At the PBE0-D3(BJ)/SMD//B3LYP-D4 level, the etch reaction in which HF in water breaks the Zn-O bond of Zn(OH)(H₂O)₂-OZn(OH)(H₂O)₂ (a cluster mimicking IGZO, ITO or another oxide of In, Ga, Zn or Sn) (3 additional explicit water molecules, 1 M etchant, pathway in which the metal first binds the incoming group) (remark: this method missed its lab check; includes the metal's uptake of water; the metal may hold too few waters; forms with a further bridge, which can be much lower, were left out) shows a Gibbs energy of the reactant complex relative to the separated reactants (25 °C) of -23.8 kJ/mol and a Gibbs energy of the first transition state relative to the separated reactants (Zn-F forms, 25 °C) of -16.6 kJ/mol.
According to r2SCAN+rVV10, wurtzite AlN co-doped with Ca (16.7% of cation sites) and Hf (16.7% of cation sites) (biaxially strained (-3%) (0001) film, single Al₃₂Ca₈Hf₈N₄₈ SQS, coherent polarization reversal through the layered hexagonal phase) has a mean travel of the anions relative to the cations of 1.293 Å and an effective charge of an anion over its travel of -2.93 e.
According to transition-state theory on r2SCAN+rVV10, a single cobalt adatom on Mo(110) whose surface layer is a quarter Au (remark: not checked against measurements; functionals disagree on its spin; the added element's arrangement is assumed; the prefactor is assumed, and may be tenfold off) has a rate per path of exchange with a surface atom (25 °C) of 1200 s⁻¹, a rate per path of exchange with a surface atom (100 °C) of 93000 s⁻¹, a rate per path of exchange with a surface atom (250 °C) of 1.3e+07 s⁻¹ and a rate per path of exchange with a surface atom (400 °C) of 2e+08 s⁻¹.
At the LDA level, Sr-substituted polar orthorhombic HfO₂ with Sr on 3.12% of cation sites, having compensating vacancies on 1.56% and uncompensated vacancies on 1.56% of its O sites (zero pressure, one Hf₃₁SrO₆₂ SQS) (remark: not checked against measurements) shows a Hill bulk modulus of 222 GPa and a Hill shear modulus of 109 GPa.
According to r2SCAN+rVV10, the removal of one surface atom as GaH(g) on H/GaAs(110) with 4.4 H atoms nm⁻² adsorbed on the originally clean surface (A = 1.35 nm² per surface cell) (remark: not checked against measurements; an upper bound) has a removal energy (at the easiest site found, with any ligands taken from the surface) of 4.44 eV.
At the PBEsol on r2SCAN geometries level, a Be dopant on a Ti site in Ti₅Si₃ (pentatitanium trisilicide) in No. 193 (most stable of the symmetry-inequivalent sites) (remark: not checked against measurements) shows a solution energy (against bulk Be and bulk Ti) of 1.75 eV.
At the RPBE on r2SCAN geometries level, Be diffusion via vacancies in ZrB₂ (zirconium diboride) in No. 191 (on the Zr sublattice, in a pair with one Zr vacancy) (remark: not checked against measurements; an upper bound; activation energies built on it missed their lab check) shows a migration barrier (within the (001) plane) of 4.29 eV and a top of the highest hop in which the guest moves (above the lowest guest-vacancy pair) of 0.56 eV.
According to HSE06, a Cl dopant on a C site in 3C-silicon carbide (μ_tot(q = +3) = 0 μB, μ_tot(q = +2) = 1 μB) (remark: such values missed their lab check) has an emission width at 0 K (electron capture at charge +3) of 0.27 eV and an emission width at 0 K (hole capture at charge +2) of 0.27 eV.
According to r2SCAN on PBEsol geometries, randomly placed Sn atoms on Al sites in CuAl2 in I4/mcm (24.8 per 100 lattice sites, or 37% of the Al sites) has a density of states at the Fermi level of 0.26 states/(eV atom).
According to HSE06 on r2SCAN geometries, an O atom (bonded to 3 Ga at 1.84 to 2.10 Å) in amorphous Ga2O3 (defect-free, quenched sample 8) (remark: such values missed their lab check; a learned potential made the glass) has a quadrupole coupling C_Q of ¹⁷O of 5.37 MHz.
According to r2SCAN ΔSCF on r2SCAN+rVV10 geometries, an O atom (bonded to C, and to Si of the surface) of intact adsorbed hexafluoroacetylacetone (enol) on amorphous Si₂N₂O terminated with 1.7 NH₂, 3.4 OH and 3.4 NH per nm² (adsorbed at a surface density of 0.85 × 10¹⁴ per cm²) (remark: not checked against measurements; one small patch, and a learned potential made the glass; the surface is metastable, as it has a lower form; at best metastable, as a reacted form is lower) has a core-level O 1s binding-energy shift (relative to O bonded to C in gaseous Hhfac) of -1.62 eV, an initial-state part of the O 1s shift (relative to O bonded to C in gaseous Hhfac) of -0.71 eV and a final-state (screening) part of the O 1s shift (relative to O bonded to C in gaseous Hhfac) of -0.91 eV.
According to DD-r2SCAN, an Ir dopant on a Ga site in CuAu-I ordered In₀.₅Ga₀.₅As in No. 115 (ordered phase of the alloy, minimum-energy defect configuration at each q) (remark: not checked against measurements) has a lowest principal value of the elastic dipole (positive if it expands the crystal) (charge +1, Fermi level at the valence band top) of -4.2 eV, a middle principal value of the elastic dipole (positive if it expands the crystal) (charge +1, Fermi level at the valence band top) of -2.3 eV and a highest principal value of the elastic dipole (positive if it expands the crystal) (charge +1, Fermi level at the valence band top) of 3.7 eV.
At the r2SCAN level, an O atom (bonded to 2 In and 2 Zn; 3.34 Å from the defect) at an O vacancy (charge +2; the missing O was bonded to 3 In and 1 Zn; nearest metals Zn at 1.8 Å, In at 2.5 Å, In at 2.7 Å, In at 2.7 Å and Zn at 3.0 Å) in amorphous InZnO_x (In/Zn = 1/1) (remark: such values missed their lab check; a learned potential made the glass; includes a lasting rearrangement of the glass) shows a quadrupole coupling C_Q of ¹⁷O of -2.87 MHz and a field-gradient asymmetry η of 0.88.
According to HSE06, a Tc dopant on a Zn site in wurtzite zinc oxide (charge +2, spin 1/2, about Cs symmetry, nucleus: Zn with 4 O at 1.97 to 2.02 Å, 3.42 Å from the atom with the most spin) (remark: the ground state is unsure) has a quadrupole coupling eQVzz/h of ⁶⁷Zn of 6.58 MHz, a field-gradient asymmetry η of 0.40, a net spin on the atom (in its Voronoi cell) of 0.004 electrons, a net s spin on the atom (in its PAW sphere) of 0.002 electrons, a net p spin on the atom (in its PAW sphere) of 0.002 electrons and a net d spin on the atom (in its PAW sphere) of 0.001 electrons.
According to r2SCAN ΔSCF, Ta on Mo's site next to a vacancy of S in 2H-MoS2 in P63/mmc (2H polytype, at the measured lattice, charge -1, atom: Ta with 5 S at 2.41 to 2.43 Å and 2 Mo at 3.08 Å, part of the defect) (remark: such values missed their lab check, which had only other elements; the frozen core may make Ta's shifts 10 to 20% too large) has a core-level Ta 4f binding-energy shift (relative to Ta on Mo's site at charge -1) of 0.06 eV, an initial-state part of the Ta 4f shift (relative to Ta on Mo's site at charge -1) of 0.12 eV and a final-state (screening) part of the Ta 4f shift (relative to Ta on Mo's site at charge -1) of -0.06 eV.
At the r2SCAN ΔSCF level, an O atom (neighbours Zn at 2.03 Å (which has 5 O), Zn at 2.06 Å (5 O), In at 2.08 Å (5 O), In at 2.32 Å (5 O)) in a-InGaZnO (In:Ga:Zn = 5:1:3) (pristine structure from quench run 6) (remark: not checked against measurements; a learned potential made the glass) shows a core-level O 1s binding-energy shift (relative to its element's mean in the defect-free film) of -0.24 eV.
At the r2SCAN level, an O atom (bonded to 2 In and 2 Zn; 3.29 Å from the defect) at interstitial H (charge -1; as H on metal; nearest metals Zn at 1.6 Å, In at 1.8 Å, Zn at 2.3 Å, Zn at 3.3 Å and In at 3.4 Å) in amorphous InZnO_x (In/Zn = 1/2) (remark: such values missed their lab check; a learned potential made the glass; usually not the lowest form at this charge) shows a quadrupole coupling C_Q of ¹⁷O of -1.13 MHz and a field-gradient asymmetry η of 0.79.
According to ωB97M-V/SMD//B3LYP-D4, the reaction of GaCl₂(H₂O)–NHGa(OH)₂(H₂O) (model compound for GaN) with HF and the H₃O⁺ ion that cleaves the Ga–N linkage in water (route starting with metal binding of the new group, in 1 M pre-associated etchant with 3 extra explicit solvent waters) (remark: this method missed its lab check; the change with temperature is unreliable; the metal has fewer neighbors than in many solids, so may react far more easily than its film; the metal may hold too few waters; ωB97M-V's barriers on metals are below measured ones; forms with a further bridge, which can be much lower, were left out) has a Gibbs energy barrier at 80 °C (largest rise from the reactants or any minimum reached first) of 64.7 kJ/mol and a log10 of the Eyring rate per bond in s⁻¹ (80 °C, 1 mol/L of preassociated etchant) of 3.3.
At the r2SCAN level, an added O atom (bonded to 3 W at 2.06 to 2.17 Å and 1 Al at 2.17 Å; 1.4 Å outside the electrode's outer plane) at interstitial O (1.4 Å outside the electrode's outer plane) in a stack of amorphous Al₂O₃ sandwiched between W(110) electrodes with 6.2 additional O atoms/nm² (remark: one small model of the interface; the stack has a lower, rebuilt form) shows a Bader charge of O (ground state) of -1.25 e.
According to r2SCAN+rVV10, a P atom (bonded to N and 2 Ta of the surface) of reacted PCl3 (split into P (on N and Ta) and 3 × Cl (on Ta)) on clean cubic TaN(100) in a distorted geometry (adsorbed at a surface density of 0.65 × 10¹⁴ per cm²) (remark: the thin slab distorts; the surface is metastable, as it has a lower form; other products may be lower) has a bond length P-N (to the surface) of 1.73 Å, a shortest bond length P-Ta (to the surface) of 2.48 Å, a longest bond length P-Ta (to the surface) of 2.49 Å and a height above the adsorbate-free surface's top heavy atom of 1.0 Å.
At the LDA level, O-deficient, Gd-doped monoclinic HfO₂ (P21/c), 6.25% of cation sites holding Gd and 1.56% of O sites empty for charge neutrality (ε_xx = ε_yy = +1% referred to the polar phase's (001) plane, this phase's own lowest-energy orientation, one SQS realization, Hf₃₀Gd₂O₆₃) (remark: not checked against measurements) shows an energy relative to the polar Pca21 film of -33.2 meV per formula unit.
According to r2SCAN with a full core hole, an O atom (neighbours Zn at 1.93 Å (which has 4 O), Zn at 2.12 Å (4 O), In at 2.12 Å (5 O), In at 2.24 Å (6 O)) in amorphous InZnO_x (In/Zn = 2/1) (pristine structure from quench run 6, 1 eV line broadening, absolute energy scale set by the measured peak of ZnO) (remark: such values missed their lab check; a learned potential made the glass) has an onset of the O K-edge absorption (where the cross-section reaches 0.25 Mb) of 531.72 eV, a centroid of the O K-edge absorption (over 528 to 548 eV) of 538.43 eV, a peak energy of the O K-edge absorption (1st of 2 peaks) of 533.8 eV and a peak energy of the O K-edge absorption (2nd of 2 peaks) of 537.0 eV.
At the PBE0-D3(BJ)//ωB97X-D3(BJ) level, an intermediate of the gas-phase oxidative addition Ir(acac) + CH4 → IrH(acac)(CH3) (singlet, with both the old and the new bonds; acac: acetylacetonate) (remark: not checked against measurements) shows an enthalpy at 298 K relative to the separated reactants of -79.8 kJ/mol.
At the PBEsol level, intergranular diffusion of F along the Σ13 (431)[-111] symmetric tilt grain boundary of bcc W (remark: the same calculation in r2SCAN missed its lab check) shows a migration barrier of the interstitial F (along [-111]) of 0.61 eV and a migration barrier of the interstitial F (along [2-57]) of 2.23 eV.